Compound	Symmetry	System	Theory	Remark	Result
CHCCHCC* → CHCC* + CHC* on the Al/Ir-terminated IrAl(110) surface with 15.6 preadsorbed Al atoms/nm²	-	cell cross-section 1.02 nm^2	r2SCAN+rVV10//rev-vdW-DF2	the same calculation in rev-vdW-DF2 missed its lab check on clean surfaces' barriers; the barrier may be too high, as the path starts above the reactants' lowest state; the surface itself rearranges	change in transition-state energy from the clean surface, with both energies relative to the gas -0.12 eV
amorphous In-Ga-Zn oxide (In:Ga:Zn = 2:3:1)	-	O atom (bonded to 1 In, 2 Ga and 1 Zn; 2.65 Å from the defect) at interstitial H (charge -1; as H on metal; nearest metals Zn at 1.7 Å, Zn at 2.0 Å, In at 2.4 Å, In at 2.8 Å and Ga at 3.6 Å)	DFT-r2SCAN	such values missed their lab check; a learned potential made the glass; usually not the lowest form at this charge; includes a lasting rearrangement of the glass	¹⁷O quadrupole coupling constant (C_Q) -3.04 MHz; EFG tensor asymmetry 0.74
gas-phase conversion of Pt(OH)F$_5$ to Pt(OH)$_2$F$_4$ via protonolysis by H$_2$O with release of HF	-	-	ωB97X-D3(BJ)	-	entropy change of the reaction at 298 K and 1 bar -19.6 J/(mol K); zero-point energy difference (products minus reactants) -0.2 kJ/mol
ZnGaInO$_4$	P2/m	$\mathrm{N_{O}}$-$\mathrm{H_{i}}$ associate, cation-ordered structure, O site coordinated by 2 Ga + 2 Zn, average distance 2.03 Å, total magnetic moment 1 μB for q = +3 and 0 μB for q = +2, metastable configuration for q = +2	DD-r2SCAN	one charge is never the lowest (negative U); the pair isn't bound at some charges; such values missed their lab check	emission FWHM at 0 K for electron capture in charge state +3 0.52 eV